Simulation summary

SevenNet-0 (machine-learned potential) predicts that Ba4Ge3O10 (I4/mmm) has a C44 of 56.72 GPa, a Voigt-Reuss-Hill Poisson ratio ν_VRH of 0.266, an aggregate compressional wave velocity VP of 5.399 km/s, a polycrystalline transverse sound velocity of 3.048 km/s and a Debye temperature ΘD from the average sound velocity of 420.4 K.

PET-MAD-S 1.6 (machine-learned potential) gives Au5Zn3 (P4/mmm) (+1% isotropic strain within the (001) plane) a V/N of 16.3 Å³/atom.